CeNiZn (P-62m)
functional: r2SCAN
density: 8.12 g/cm³
energy above competing phases: 27 meV/atom
cohesive energy: 3.73 eV/atom
states at Fermi level: 1.06 per eV per atom

Na2TeI2Cl4 (Pnnm)
functional: r²SCAN+rVV10
density: 3.31 g/cm³
energy above competing phases: 98 meV/atom
cohesive energy: 2.55 eV/atom